Simulation summary

A Si–In defect pair (Si<sub>i</sub>–In<sub>Si</sub>) in diamond cubic elemental silicon (in its lowest form at each charge) was studied in HSE06, where its ΔE<sub>form</sub> at ε<sub>vol</sub> = -1.5% (hydrostatic), q = +1, E<sub>F</sub> at VBM equals 195 meV, its ΔE<sub>form</sub> at ε<sub>vol</sub> = +1.5% (hydrostatic), q = +1, E<sub>F</sub> at VBM equals -190 meV, its E<sub>f</sub>(ε) − E<sub>f</sub>(0) for charge state q = +1 with E<sub>F</sub> at the VBM, biaxial strain ε = -2% in the (001) plane, most favorable orientation equals 407 meV, its E<sub>f</sub>(ε) − E<sub>f</sub>(0) for charge state q = +1 with E<sub>F</sub> at the VBM, biaxial strain ε = +2% in the (001) plane, most favorable orientation equals -165 meV, its ΔE<sub>form</sub> (-1% strain, uniaxial stress ∥ [110], q = +1, E<sub>F</sub> at VBM, most stable orientation) equals 110 meV and its ΔE<sub>form</sub> (+1% strain, uniaxial stress ∥ [110], q = +1, E<sub>F</sub> at VBM, most stable orientation) equals -74 meV.